First-principles data

At the r2SCAN+rVV10 level, Ba3P2 (space group I-42d) shows a formation energy of -1.26 eV per atom. In experiments on Ba3P2 (phase not stated), the formation enthalpy is -118 kcal/mol (298 K).
At the r2SCAN+rVV10 level, Tl9CmTe6 (space group I4/m) shows a formation energy of -0.56 eV per atom.